compound; system; functional; remark; result
gas-phase dissociative ionization e⁻ + BMe2(NSi2H6) → BMe(NSi2H6) + CH3⁺ + 2 e⁻; -; r²SCAN-D4//ωB97X-D3(BJ); not checked against measurements; 0 K thermochemical limit for the reaction 14.12 eV
clean W(110); "reaction Hf(NMe2)4 → C8H23HfN4* + H* (by C-H scission; Hf(NMe2)4 = tetrakis(dimethylamido)hafnium) at a full inhibitor layer of 2,2,6,6-tetramethyl-3,5-heptanedione (enol) (bound by Hthd → C11H19O2* + ½ H2; 1.3 per nm²), cell footprint 1.48 nm²"; r²SCAN+rVV10; "not checked against measurements; other bonds change too"; energy of the adsorbed products relative to the separated reactants -0.78 eV
reduced-density amorphous InGaZnO₄ (ρ = 5.53 g cm⁻³); "Ga atom (bonded to 4 O and 1 H; to 4 O without the defect; 1.97 Å from the defect) at interstitial H (charge -1; as H on metal; nearest metals Ga at 1.7 Å, Ga at 2.0 Å, Zn at 2.9 Å, Ga at 2.9 Å and Ga at 3.4 Å)"; DFT (r2SCAN); "such values missed their lab check; a learned potential made the glass; usually not the lowest form at this charge; includes a lasting rearrangement of the glass; the sign means little, as η is near 1"; "⁷¹Ga QCC (C_Q) -16.9 MHz; asymmetry parameter of the nuclear quadrupole interaction 0.93"
the gas-phase reaction Co(CO)2(NO)(thf) → Co(CO)2(NO) + THF; thf: tetrahydrofuran; ωB97M(2)//PBE0-D3(BJ); this method missed its lab check; BDE at 298 K 88.5 kJ/mol